Computed values

regular C-C bond with added H and OH near the interface of SiO2 on the polar faces of 4H-SiC (model 4), at a depth of 1.1 Å in 4H-SiC, measured from interface 1 between its Si face (0001) and SiO2
functional: r2SCAN meta-GGA
remark: one site in one model; the defect moves or rebonds away from this site; a lower structure may be missing; a nearby site is lower; a lower state of another sort isn't counted; not checked against measurements
binding energy (positive if bound) relative to a free H atom and a free OH radical (charge +2 before and after): 5.01 eV